Calculated properties

Formula; Space group; Case; Theory; Remark; Result; experiment
Ba2CaRuO6; Fm-3m; -; r2SCAN meta-GGA; not the ground state; "lattice parameter a 8.343 Å; mass per unit volume 5.854 g cm⁻³; average nearest-neighbor distance 2.156 Å; average distance from Ba to its 12 nearest neighbors 2.955 Å"; -
Au2Ag7; P-31m; Ni-on-Au substitution (Ni_Au), 16.7% Ni; r2SCAN meta-GGA; -; "lattice parameter a 5.003 Å; c 7.073 Å; average of the 12 shortest interatomic distances from the doping site 2.843 Å; relative change in volume per atom -1.666 %"; -
Hf4Co7Ge6; Im-3m; Zr-on-Hf substitution (Zr_Hf), 1 in 8; r2SCAN meta-GGA; -; "lattice parameter a 7.785 Å; average of the 12 shortest interatomic distances from the doping site 2.787 Å; relative change in volume per atom 0.225 %"; -
A15 Nb3Ge; Pm-3n; -; r2SCAN meta-GGA; -; "lattice parameter a 5.145 Å; mass per unit volume 8.569 g cm⁻³; average nearest-neighbor distance 2.648 Å; average distance from Ge to its 12 nearest neighbors 2.876 Å"; a = 5.142 Å (A15, CVD, unirradiated, about 76 at% Nb, X-ray diffraction), density = 8.47 g/cm³ (β-W type, X-ray density)
TiCo; P4/mmm; -; r2SCAN meta-GGA; -; "lattice parameter a 2.987 Å; c 2.990 Å; mass per unit volume 6.647 g cm⁻³; average nearest-neighbor distance 2.588 Å; average distance from Co to its 12 nearest neighbors 2.721 Å"; -
Au3Sb2; Ibam; -; r2SCAN meta-GGA; -; "lattice parameter a 6.687 Å; lattice parameter b 11.39 Å; c 5.917 Å"; -
Ga5Al3P8; Pm; Si-on-P substitution (Si_P) (site 1 of 8), 1 in 16; r2SCAN meta-GGA; -; "lattice parameter a 6.681 Å; lattice parameter b 3.872 Å; c 12.88 Å; average of the 4 shortest interatomic distances from the doping site 2.399 Å; relative change in volume per atom 0.636 %"; -
CsK2InCl6; R3; Na substituting for K (site 2 of 2), 1 in 6; HSE06 hybrid DFT; -; "lattice parameter a 7.719 Å; c 20.04 Å; average of the 6 shortest interatomic distances from the doping site 2.976 Å; relative change in volume per atom -2.269 %"; -